harmonic transition-state theory on rev-vdW-DF2 run on reaction Ni(CH2CHCH2)2* → Ni(CH2CHCH2)(CH2CCH2)* + H* on Ni-terminated δ-Ni2Si(100) (axes b < a < c) precovered with 7.6 H per nm², supercell area of 1.05 nm² (remark: this method missed its lab check on clean surfaces' barriers; the layer rearranges into a higher form than its reference, and a lower one may exist; the barrier may be too low, as DFT didn't follow the whole path; may be too fast, as any rise to the separated fragments isn't counted) finished: log10 of the forward rate constant in s⁻¹ (200 °C) = 3.7, log10 of the forward rate constant in s⁻¹ (300 °C) = 5.3, log10 of the forward rate constant in s⁻¹ (400 °C) = 6.5, log10 of the reaction probability per collision from the gas (300 °C, if the layer doesn't block it) = 0.0
HISS run on C in place of Si close to the boundary between the SiO₂ film and the 4H-SiC(11̄00) substrate, 2.7 Å into the amorphous SiO2 from interface 1, at a site bonded to 4 O, Fermi level at the VBM of 4H-SiC, against graphite and Si (remark: one site in one model; not checked against measurements) finished: formation energy (charge 0) = 7.42 eV, formation energy (charge -2) = 15.10 eV
r²SCAN+rVV10 run on a shorted capacitor of polar (Pca21) HfO2 (001) between W(110) electrodes, 8 cation planes thick, bcc W strained to fit the film, abrupt single-domain model, polarization counted from cubic fluorite, with 1 O removed for each outermost cation at its top interface, polarized away from the top interface, at the interface that the polarization points toward (remark: not checked against measurements) finished: distance from the film's outermost cations to the electrode's first plane = 2.54 Å, buckling of the electrode's first plane = 0.35 Å, Bader charge of the nearer half of the electrode = -0.23 e/nm², mean Bader charge of the film's outermost O = -1.26 e, greatest height of the film's O beyond its outermost cations = 0.85 Å
HSE run on sapphire (aluminum(III) oxide), Zn–Zr complex (Zn_Al–Zr_Al), global-minimum configuration found for each charge state (remark: not checked against measurements) finished: change in formation energy at a hydrostatic volume change of -1.5% (charge 0) = 391 meV, change in formation energy at a hydrostatic volume change of +1.5% (charge 0) = -380 meV, change in formation energy at -2% biaxial strain in the (001) plane (charge 0) = 939 meV, change in formation energy at +2% biaxial strain in the (001) plane (charge 0) = -888 meV, change in formation energy at -1% strain under uniaxial stress along [100] in the most favourable orientation (charge 0) = 160 meV, change in formation energy at +1% strain under uniaxial stress along [100] in the most favourable orientation (charge 0) = -160 meV
LAK ΔSCF on r²SCAN geometries run on a-In-Zn-O (cation ratio In:Zn = 1:3), O atom (of a hydroxyl; neighbours Zn at 2.03 Å (which has 5 O), In at 2.23 Å (5 O); H at 0.977 Å; 0.98 Å from the defect) at two interstitial H from a split H2 (charge 0; as one H on metal and a hydroxyl; the metals nearest to either H are Zn at 1.6 Å, Zn at 1.7 Å, Zn at 2.5 Å, Zn at 2.5 Å and In at 2.7 Å) (remark: a learned potential made the glass; includes a lasting rearrangement of the glass) finished: core-level O 1s binding-energy shift (relative to its element's mean in the defect-free film) = 1.23 eV
r²SCAN run on elemental ruthenium (P6₃/mmc), (0001) cleavage with In replacing Ru atoms at the fracture plane, indium sheet concentration 3.95/nm², equivalent to 1 in every 4 primitive planar cells, neutral supercell, split at an interlayer distance of 2.13 Å (remark: this method missed its lab check; r2SCAN probably overstates the clean faces' magnetism) finished: change in the relaxed work of separation per In atom (its segregation energy from the crystal to the new surface, negative if it embrittles) = -2.37 eV, relative change in the relaxed work of separation (from the pure crystal's) = -26.1 %
ωB97M-V/SMD//B3LYP-D4 run on TS1 along the solution-phase (water) Si-Si bond-cleavage path of Si(OH)₃-SiH(SiH₃)₂, a Si cluster model, by the OH⁻ ion, 3 further explicit waters, etchant at 1 mol/L, associative path; at this point: Si-O forms and H transfer finished: Si-Si Wiberg bond order (bond to the leaving group) = 0.86, intrinsic atomic orbital charge on the central Si = 1.55 e, intrinsic atomic orbital charge on the leaving Si = -0.09 e, Si-O Wiberg bond order (forming bond) = 0.22
HSE run on indium gallium zinc oxide (P2/m), Mn substituting for Ga (Mn_Ga), Ga and Zn ordered in rows, charge -1, spin 5/2, about Cs symmetry, nucleus: O with 2 Zn at 1.93 Å, 1 Ga at 2.01 Å and 1 Mn at 2.06 Å, 2.06 Å from the atom with the most spin finished: principal ¹⁷O hyperfine value (smallest in size) = -6.09 MHz, principal ¹⁷O hyperfine value (middle in size) = -7.14 MHz, principal ¹⁷O hyperfine value (largest in size) = -9.42 MHz, core-polarization part of the isotropic ¹⁷O hyperfine coupling = 1.06 MHz
LAK on r²SCAN geometries run on In2O3 (Ia-3) with I on 1.04% of the O sites (4.8×10²⁰ cm⁻³), periodic array of neutral dopants, at the undoped r2SCAN lattice, no spin-orbit coupling (remark: the same calculation in HSE06 missed its lab check) finished: calculated change in the band gap (undoped host with as many electrons in jellium) = -0.002 eV, rise of the absorption edge (undoped host with as many electrons in jellium) = 0.820 eV, optical effective mass (undoped host with as many electrons in jellium) = 0.334 m_e, unscreened plasma energy (undoped host with as many electrons in jellium) = 1.40 eV
r²SCAN run on layered h-AlN (constrained flat) with 25% Y on the cation sublattice and the dopants successively filling adjacent c-planes, supercell of Al₃₆Y₁₂N₄₈, σij = 0 for all components (remark: the same calculation in HSE06 missed its lab check) finished: calculated band gap (counting any defect levels) = 1.85 eV
rev-vdW-DF2 run on (101) surface of α-cristobalite SiO₂ with 4.9 Q³ silanols/nm², band of the antisymmetric C-H stretch of CH3 bonded to In (4 modes per cell) at the reacting site after the step O-SiMe3* + InMe3 → O-InMe2* + SiMe4 (earlier: SiMe3(NMe2) binds at O-H and loses NMe2 as HNMe2), 1.6 nm² surface cell (remark: not checked against measurements; the product may have lower forms) finished: infrared intensity (per cell, field normal to the surface) = 9.5 km/mol
ωB97M-V/SMD//B3LYP-D4 with no outer waters and a literature proton hydration energy run on loss of H⁺ and H₂O from [Sn(NH₃)(H₂O)₄]²⁺ to give [Sn(NH₃)(OH)(H₂O)₂]⁺ in aqueous solution (remark: this method missed its lab check; the method's mean absolute error on like measurements is 4.1 log units) finished: pKa at 25 °C = -2.8, standard Gibbs energy of reaction at 25 °C = -16.0 kJ/mol
HSE06//r²SCAN+rVV10 run on hydroxylated bixbyite Y2O3(111), with 3.1 bridging OH per nm², after replacing 3.1 OH per nm² by Br, reaction OH(surface) + 1/2 Br2(g) → Br(surface) + 1/2 O2(g) + 1/2 H2(g), 1.94 nm² cell (remark: not checked against measurements) finished: mean reaction energy (from zero up to this coverage) = 1.33 eV
GGA-PBEsol run on carborundum (F4̄3m), compression ∥ [110], all other σij = 0 (remark: past the first instability in r2SCAN) finished: true compressive stress (at 14% compressive strain) = 89.3 GPa, true compressive stress (at 16% compressive strain) = 104.0 GPa, true compressive stress (at 18% compressive strain) = 115.2 GPa, true compressive stress (at 20% compressive strain) = 118.7 GPa, true compressive stress (at 22% compressive strain) = 115.1 GPa
r²SCAN+rVV10 on r²SCAN geometries run on isolated Mo atom dissolved in a-SiOₓ of composition x = 1.75, charge state 0, averaged over the lowest-energy site in each cell (remark: not checked against measurements; the glass is a bond-switching model) finished: solution energy (against bulk Mo) = 4.46 eV, solution energy (against a free Mo atom) = -1.53 eV
r²SCAN molecular dynamics run on initially clean Mo(110) with 14.3 S atoms added per nm², recoil ejection of S from the surface, single recoil event of 6.231 eV, outermost S knocked outward at 0° to the surface normal, 1 S-Mo bond to the substrate, 0.84 nm² supercell at 0 K finished: greatest force pulling the S back = 3.68 eV/Å, rise of the S at the greatest force = 0.70 Å, angle of its flight from the normal (as the S comes clear) = 56 degrees, kinetic energy of its lateral motion (as the S comes clear) = 0.54 eV, kinetic energy of the slab (as the S comes clear) = 0.22 eV, largest displacement in the slab (as the S comes clear) = 0.50 Å